1. Rh2GaAs (Pmc21): hybrid DFT (HSE06) density of states within about 0.2 eV of the Fermi level 0.297 states/eV per atom
2. HfCdGa<sub>2</sub> (P4/mmm): MACE-MPA-0 (machine-learned potential) shear modulus (Hill average) 44.87 GPa, Young's modulus (Hill average) 116.4 GPa, elastic constant C11 133.1 GPa, elastic constant C12 70.31 GPa, elastic constant C13 75.78 GPa, elastic constant C33 152.4 GPa